formula & space group & system & theory & theoretical gap between filled and empty levels [eV] \\
\hline
In4Ga3AlP8 & Pm & neutral In vacancy (site 1 of 4), 32-atom cell & DFT-LDA & 0.000 \\